First-principles data

We ran GGA-PBEsol on randomly placed interstitial C atoms in Mo (space group Im-3m) (6.0 per 100 lattice sites) and found that its smallest nearest-neighbour separation between carbon atoms is 2.90 Å, its minimum interatomic distance r_min for C-Mo pairs is 1.87 Å and its smallest nearest-neighbour separation between molybdenum atoms is 2.45 Å.